Within r²SCAN, dzharkenite (iron diselenide) (remark: without LO-TO splitting) is found to have a maximum zone-center phonon frequency (no LO-TO splitting) of 309 cm^-1.

Within r²SCAN, CuMg₂V₂O₈ (No. 14) (300 K) is found to have a 50% thermal conductivity accumulation frequency of 73 cm^-1 and a 90% thermal conductivity accumulation frequency of 224 cm^-1.

Within r2SCAN+U, NiPtF6 (R-3) (at 600 K) is found to have a lattice thermal conductivity κL of 5.2 W m-1 K-1, an isotope-pure lattice thermal conductivity (LTC) of 5.2 W m-1 K-1, a lattice thermal conductivity at a grain size of 100 nm of 4.2 W m-1 K-1, a lattice contribution to the thermal diffusivity of 1.6 mm²/s, a constant-volume heat capacity of 3.26 MJ/(m³ K) and a Cv-weighted anharmonic phonon linewidth as % of frequency of 5.1.

Mn₂CrGeS₆ (No. 146) (600 K) was studied in r²SCAN (remark: metallic, and in good metals electrons carry most of the heat; the lattice part leaves out scattering by electrons, so may be too high), where its κph ∥ a equals 1.8 W m-1 K-1, its lattice thermal conductivity κl in the b direction equals 1.8 W m-1 K-1 and its κ_lat (c axis) equals 1.8 W m-1 K-1.

Ca₃VN₃ (No. 63) (600 K) was studied in r²SCAN, where its frequency at which the normalised accumulated lattice thermal conductivity for 100 nm crystallites reaches 50% equals 108 cm^-1 and its frequency at which the normalised accumulated lattice thermal conductivity for 100 nm crystallites reaches 90% equals 283 cm^-1.

ordered FeSe₀.₅S₀.₅ (No. 99) (300 K) was studied in r2SCAN+rVV10, where its frequency at which the normalised accumulated lattice thermal conductivity for 100 nm crystallites reaches 50% equals 56 cm^-1 and its frequency at which the normalised accumulated lattice thermal conductivity for 100 nm crystallites reaches 90% equals 152 cm^-1.

PbLa₃VO₈ (No. 63) (300 K) was studied in r²SCAN, where its a-axis lattice thermal conductivity of a single 100 nm grain equals 2.4 W m-1 K-1, its phonon thermal conductivity in the b direction inside one 100 nm grain equals 0.97 W m-1 K-1 and its c-axis lattice thermal conductivity of a single 100 nm grain equals 2.2 W m-1 K-1.

IrAsS₄ (No. 12) was studied in r2SCAN+rVV10, where its average frequency weighted by the Ir partial VDOS equals 162 cm^-1, its average frequency weighted by the As partial VDOS equals 192 cm^-1 and its average frequency weighted by the S partial VDOS equals 289 cm^-1.

Ag₂CdSiTeS₃ (No. 8) was studied in r²SCAN (remark: signs depend on the cell's orientation), where its piezoelectric coefficient d31 equals 4.2 pC/N, its piezoelectric coefficient d32 equals -4.8 pC/N, its piezoelectric coefficient d33 equals -0.3 pC/N and its piezoelectric coefficient d35 equals -0.3 pC/N.

Within r²SCAN, CaGeSeO6 (P312) is found to have a static εr of 9.8.

Within r2SCAN+rVV10 and r2SCAN, HgZnTe₂ (No. 31) is found to have a wavenumber of the most intense infrared band of 172 cm^-1, a maximum IR mode intensity of 108 km/mol, a summed IR intensity ΣI_IR of 587 km/mol and a largest ωLO among the polar modes of 193 cm^-1.

silver aluminum disulfide (AgAlS₂) (No. 156) was studied in r²SCAN, where its E_hull equals 74 meV per atom, its cohesive energy equals 3.93 eV atom⁻¹ and its crystallographic density Dx equals 4.50 g/cm^3. In the lab, AgAlS2 (chalcopyrite, I-42d) shows a density of 3.94 g/cm³.

Within r²SCAN, monoclinic cupric fluoride (300 K) is found to have a median heat-carrier MFP of 10 nm, a median group speed of heat-conducting phonon modes of 2.5 km s⁻¹ and a median relaxation time of heat-carrying phonons of 3.9 ps.

Valence-band holes in Bi₂SeS₂ (No. 71) was studied in r2SCAN + SOC (remark: The undoped crystal's own electrons and holes change the coefficient by 10 μV/K or more up to 10¹⁹ per cm³ at 600 K and up to 10²⁰ at 900 K, and the second set's often at heavier doping and lower temperature too. Those values, of which some even have their sign reversed, hang on the gap, and on giving electrons and holes the same relaxation time. r2SCAN usually makes a gap too narrow. HSE06 gives these bands a gap of 0.41 eV), where its 300 K Seebeck coefficient when doped to 1e+18 carriers per cubic centimeter equals 444 uV/K, its 300 K Seebeck coefficient when doped to 1e+19 carriers per cubic centimeter equals 259 uV/K, its 300 K Seebeck coefficient when doped to 1e+20 carriers per cubic centimeter equals 118 uV/K and its 300 K Seebeck coefficient when doped to 1e+21 carriers per cubic centimeter equals 43 uV/K.

ScGeSbO6 (P42nm) (at 600 K) was studied in r²SCAN, where its 50% thermal conductivity accumulation frequency equals 95 cm^-1 and its 90% thermal conductivity accumulation frequency equals 262 cm^-1.

SbAsTeSe₂ (No. 160) was studied in r2SCAN+rVV10, where its E_hull equals 6 meV per atom, its cohesive energy equals 2.92 eV atom⁻¹, its crystallographic density Dx equals 5.97 g/cm^3 and its ΔHf (incl. SOC) equals -0.158 eV atom⁻¹.

Within r²SCAN, Mn2Al3 (P4132) is found to have a Mn RMS displacement per axis at 298 K of 0.073 Å and an Al RMS displacement per axis at 298 K of 0.081 Å.

Pr(SO₄)(OH) (No. 14) (300 K) was studied in r²SCAN, where its 50% thermal conductivity accumulation frequency equals 53 cm^-1 and its 90% thermal conductivity accumulation frequency equals 161 cm^-1.

Within r2SCAN+rVV10 and r2SCAN, BaCaZnSb₂ (No. 36) is found to have an elastic constant C11 of 90.5 GPa, an elastic constant C12 of 35.3 GPa, an elastic constant C13 of 22.0 GPa, an elastic constant C22 of 76.6 GPa, an elastic constant C23 of 18.5 GPa and an elastic constant C33 of 62.0 GPa.

SiAsTe3 (R-3) was studied in HSE06 + SOC, where its intrinsic electron or hole concentration at 600 K equals 7.4e+15 cm⁻³ and its intrinsic electron or hole concentration at 900 K equals 3.3e+17 cm⁻³.

Within r2SCAN+rVV10, La₄N₂Te₂Se (No. 12) (300 K) is found to have a third-order anharmonic force in classically sampled thermal configurations as a percent of the harmonic force of 15, a four-phonon percentage of the total scattering rate of heat-carrying phonons of 7 and a percent of lattice heat conduction due to interband phonon tunneling of 4.

Within r2SCAN+U, Bi₃CoO₇ (No. 40) is found to have a u_rms(Bi) along a at 298 K of 0.074 Å, a root mean square displacement (RMSD) of Bi along the crystallographic b axis at 298 K of 0.078 Å, a root-mean-square displacement of bismuth along the c axis at 298 K of 0.073 Å, a u_rms(Co) along a at 298 K of 0.065 Å, a root mean square displacement (RMSD) of Co along the crystallographic b axis at 298 K of 0.061 Å and a root-mean-square displacement of cobalt along the c axis at 298 K of 0.065 Å.

Zr₈N₅ (No. 115) was studied in r²SCAN, where its electron-phonon resistivity at 300 K equals 56.0 uOhm cm.

Holes in Na3OCl (Pm-3m) was studied in HSE06 + SOC (remark: The holes are so heavy that they may hop rather than move in bands, which the calculation assumes), where its maximum PF/τ at 300 K equals 22 ×10¹⁰ W/(m K² s), its maximum PF/τ at 600 K equals 34 ×10¹⁰ W/(m K² s) and its maximum PF/τ at 900 K equals 36 ×10¹⁰ W/(m K² s).